Calculated properties

Task: estimate the ωB97X-D3(BJ) result for an intermediate of the gas-phase ligand exchange IrHF5 + BH3 → IrH2F4 + BH2F (quartet, whose only reacting bonds are the old B-H and the new B-F).
Answer: entropy with respect to the infinitely separated reactants (298 K, 1 bar) -110.9 J/(mol K), Hirshfeld charge of the first reactant fragment -0.22 e and net unpaired spin population on the atoms from the first reactant 2.09

Q: What does r2SCAN on r2SCAN+rVV10 geometries give for a C atom (in C5H8InO3; bonded to 3 H and C; one of 2 alike) of the adsorbed product of the step O-In(acac)2* + H2O → O-In(OH)(acac)* + Hacac (earlier: In(acac)3 binds at O-H and loses acac as Hacac) on amorphous InGaZnO4 with a surface OH density of 6.9 nm⁻² (coverage 0.86 per nm²) (remark: one small patch, and a learned potential made the glass; the surface is metastable, as it has a lower form; the product may have lower forms)?
A: The range of initial-state C 1s core-level shifts among like atoms (max − min) is 0.26 eV.

Task: estimate the HSE06 on r2SCAN geometries result for a Ga atom (bonded to 4 O; 2.92 Å from the defect) at interstitial H (charge +1; as a hydroxyl; nearest metals Zn at 2.3 Å, In at 2.4 Å, Ga at 2.6 Å, In at 2.6 Å and Ga at 2.8 Å) in amorphous In-Ga-Zn oxide (In:Ga:Zn = 1:2:1) (remark: such values missed their lab check; a learned potential made the glass).
Answer: ⁷¹Ga C_Q 15.0 MHz

Q: What does HSE give for calcium replacing hafnium in monoclinic hafnium(IV) oxide (charge -1, spin 1/2, about C1 symmetry, nucleus: O with 2 Hf at 2.09 to 2.20 Å and 1 Ca at 2.28 Å, with the most spin) (remark: this charge is never the stable one)?
A: The a_iso(¹⁷O) is -42.1 MHz, the ¹⁷O anisotropic HFCC A_aniso (A∥ = A_iso + 2A_aniso) is -124 MHz, the ¹⁷O quadrupole coupling constant is -15.1 MHz, the nuclear quadrupole coupling asymmetry η is 0.14, the net spin within the atom's Voronoi cell is 0.843 electrons and the site-projected net spin of s character (PAW sphere) is 0.011 electrons.

Q: What does r²SCAN give for an In dangling-bond defect (two In–P back bonds, one In–O) in the interfacial region of Al2O3 on In-terminated InP(001) (0.4 Å into the InP from interface 2, the lower cation-terminated (001) face of InP against Al2O3, total charge 0, reaction: In-H + H′2 → In-H′ + HH′) (remark: one path at one site in one model; the products have a lower arrangement; only H's modes are counted; not checked against measurements)?
A: The ZPE correction to the forward barrier (H) is -0.016 eV, the ΔE_ZPE‡ (forward, D) is -0.011 eV, the zero-point shift of the backward barrier, protium is -0.040 eV, the ΔE_ZPE,rev (D) is -0.029 eV, the ΔZPE of reaction for H is 0.025 eV and the difference in zero-point energy between products and reactants, with deuterium is 0.017 eV.

Q: What does ωB97M-V//r2SCAN+rVV10 give for the etch step (*C)2CF2 + H(g) → (*C)CHF2 + *C• (H• breaking the C-C back bond; once the site has reacted with 1 F2) on F-saturated diamond(100)-(2×1) dimer rows, one F per dimer atom (1.01 nm² cell) (remark: r2SCAN+rVV10 missed its lab check on barriers; semilocal DFT tends to lower or remove radicals' barriers)?
A: The energy barrier from the adsorbed state is 1.77 eV, the TS energy relative to separated reactants is 1.78 eV, the activation energy of the reverse reaction is 3.83 eV and the overall energy barrier (largest energy rise from any state to any later state) is 1.78 eV.

Q: What does PBEsol on HSE06 geometries give for the lanthanum–titanium complex (La_Zr–Ti_Zr) in m-zirconium(IV) oxide (charge -2, spin 1/2, about C1 symmetry, nucleus: O with 3 Zr at 2.14 to 2.25 Å and 1 Ti at 2.17 Å, 2.17 Å from the atom with the most spin)?
A: The a_iso(¹⁷O) is 3.02 MHz, the ¹⁷O anisotropic HFCC A_aniso (A∥ = A_iso + 2A_aniso) is -2.38 MHz, the ¹⁷O quadrupole coupling constant is -0.49 MHz and the net spin within the atom's Voronoi cell is 0.022 electrons.

Q: What does DD-r2SCAN + one-dimensional multiphonon theory with HSE06 coupling give for Cd on Ti's site in tetragonal SrTiO3 [I4/mcm] (net spin 1 μB at charge -1 and 0 μB at charge -2) (remark: one charge is never the lowest (negative U); depends on the cell's size; may include a distortion of the host itself; from an extrapolated curve; other routes probably dominate; such values missed their lab check badly, and real capture can be far faster)?
A: The hole capture cross-section σ_p at 300 K via direct multiphonon emission, defect charge q = -2 before capture is 1.5e-16 cm².

Q: What does r2SCAN+rVV10 give for the ligand transfer F* + Si(CH3)3(NMe2) → NMe2* + SiF(CH3)3, which hands NMe2 to a top Al atom (originally bonded to 6 F) on α-AlF3(01-12) at its sixfold-coordinated site (1.92 nm² cell)?
A: The length of the N–Al bond formed in the reaction, in the product geometry is 1.83 Å.

Task: estimate the r2SCAN+rVV10 on rescaled rev-vdW-DF2 geometries result for a substitutional rhodium impurity on a host site 0.7 Å below the stepped (211) face of iridium (remark: the same calculation in rev-vdW-DF2 missed its lab check on pure metals).
Answer: formation energy of substitutional Rh on the Ir site (referenced to the elemental solids) -0.08 eV and energy of segregation from the corresponding site 4.6 Å deep to this site (negative if favorable) 0.00 eV

Q: What does HSE give for an As dangling bond (backed by two Ga) with O in place of the As near the interface of Al2O3 on As-terminated GaAs(001) (0.7 Å into the GaAs from interface 1, the upper As-terminated (001) face of GaAs against Al2O3) (remark: one site in one model)?
A: The total spin moment in charge state +1 is 1 Bohr magnetons, the shortest bond length of the O atom, to Ga, charge state +1 is 1.820 Å, the Q(O) from IAO analysis, charge state +1 is -0.81 e and the Hirshfeld spin population of the most spin-polarized atom, As, charge state +1 is 0.68 Bohr magnetons.

Task: estimate the rev-vdW-DF2 result for CH3CH2CH2/RuAl(110) with mixed Al/Ru termination (remark: this method missed its lab check).
Answer: ΔE_form (ref. CH4(g) and H2(g)) 1.29 eV

Q: What does rev-vdW-DF2 give for the reaction Si2H6* → SiH3SiH2* + H* on Si-terminated NbSi2(10-12) precovered with 6.5 Br per nm² (1.53 nm² cell) (remark: this method missed its lab check on clean surfaces' barriers; the surface itself rearranges; the layer rearranges into a higher form than its reference, and a lower one may exist; an adsorbed state may be short-lived; the saddle has no imaginary mode on a rigid slab; DFT didn't follow the whole path)?
A: The reverse activation barrier from the separately adsorbed products is 1.03 eV.

Q: What does PBEsol ΔSCF on r2SCAN+rVV10 geometries give for a C atom (in C4H10Al; bonded to 2 H, C and Al; one of 2 alike) of the adsorbed product of the step O-H* + AlEt3 → O-AlEt2* + C2H6 on amorphous Ta2O5 with a surface OH density of 4.7 nm⁻² (coverage 0.79 per nm²) (remark: its lab check passed, but had no case like this; one small patch, and a learned potential made the glass; the surface is metastable, as it has a lower form; the product may have lower forms)?
A: The C 1s binding energy (referenced to the vacuum level of the adsorbate-free surface, calibrated to one measured line) is 287.58 eV.

Q: What does r2SCAN+rVV10 give for an orthorhombic (Pca2_1) ZrO2(001) ferroelectric capacitor with Al(110) electrodes at zero bias (8 cation planes thick, fcc Al strained to fit the film, abrupt single-domain model, polarization counted from cubic fluorite, polarized from bottom to top, with one O moved from the film's outermost layer into the electrode at the top interface, one per 80 Å², neutral cell) (remark: not checked against measurements; the electrode is strained by up to 6.5%; an electrode reconstructed)?
A: The electron donation from the defect to the bottom electrode (BE) atoms by Bader partitioning is 0.13, the defect-induced change in total Bader electron population of the top electrode's host atoms is -1.13, the q_Bader of the moved O is -1.76 e and the moved O depth into the electrode from its first metal plane is 0.73 Å.

Task: estimate the HSE06 on r2SCAN geometries result for interstitial S at the perfect 60° dislocation in Si [Fd-3m] (Burgers vector 1/2⟨110⟩, line along ⟨110⟩, glide plane (111), core structure: glide set, with a 5/7 ring and its core atoms paired along the line, one defect per 15.4 Å of line) (remark: the same calculation in r2SCAN missed its lab check).
Answer: E_b to the dislocation (q = 0, E_b > 0 attractive) 2.67 eV

Q: What does HSE give for oxygen vacancy (V_O) in amorphous indium zinc oxide with In:Zn = 2:1 (mean over 3 sites with 4 In around the O site) (remark: a learned potential made the glass; not checked against measurements; the RPA puts such levels lower in energy; some of its traps are shallow in r2SCAN, and may ionise in a larger cell; leaves out sites that trap nothing; at some sites another trap is over 1 eV lower)?
A: The trap depth E_c − E_t (2+/0) is -0.66 eV.

Task: estimate the ωB97X-D3(BJ) result for an intermediate in the gas-phase exchange of ligands between WOF4 and In(CH3)3 to give WO(CH3)F3 and In(CH3)2F (singlet, with both the old and the new bonds).
Answer: indium–fluorine distance for the bond that the reaction forms 2.32 Å and MBO of the In–F bond that forms in the reaction 0.15

Q: What does HSE06 on r2SCAN+rVV10 geometries give for tetragonal P42/nmc HfO2 co-doped with Al on 6.25% of cation sites and H on 3.12% of anion sites (stress-free, one quasi-random Hf30Al2O62H2 cell) (remark: not checked against measurements)?
A: The computed band gap E_g (counting any defect levels) is 6.15 eV.

Task: estimate the r²SCAN result for In diffusion along the (10-11)[1-210] symmetric tilt grain boundary in hcp Ru (remark: this method missed its lab check).
Answer: energy difference between substitutional In and the most stable state of In there 0.00 eV and substitutional indium–ruthenium vacancy pair energy relative to the most stable indium state there 1.27 eV

Q: What does LAK on r2SCAN geometries give for a Ga atom (bonded to 4 O; 3.95 Å from the defect) at interstitial H (charge -1; as H on metal; nearest metals In at 1.8 Å, In at 1.9 Å, Ga at 2.8 Å, In at 3.1 Å and In at 3.4 Å) in amorphous In-Ga oxide (In:Ga = 3:1) (remark: such values missed their lab check; a learned potential made the glass; usually not the lowest form at this charge)?
A: The ⁷¹Ga C_Q is 22.4 MHz.

Q: What does rev-vdW-DF2 give for CH3 on N(CH3)2/Mo(321) at a precoverage of 3.6 N(CH3)2/nm² (1.11 nm² cell) (remark: this method missed its lab check on clean surfaces)?
A: The E_ads (negative if bound) is -2.32 eV and the E_ads − E_ads(clean surface), positive if weaker is 0.50 eV.

Task: estimate the optB88-vdW on rev-vdW-DF2 geometries result for an ordered monolayer of the carboxylic acid C13H26O2 (R-COOH → RCOO* + ½ H2, R = dodecyl) on β-Mo2N, clean (001) surface (3.69 molecules per nm², 2 per cell) (remark: not checked against measurements; r2SCAN+rVV10's magnetism here may be an artefact; noisy by about 0.05 eV).
Answer: work function Φ of the uncoated substrate 4.15 eV

Task: estimate the G0W0@ωB97X-D3(BJ)//ωB97X-D3(BJ) result for gaseous IBr (name: iodine monobromide) (remark: not checked against measurements).
Answer: ionisation energy of occupied level 4, counted from the highest, degenerate levels grouped 21.4 eV and ionisation energy of occupied level 5, counted from the highest, degenerate levels grouped 25.3 eV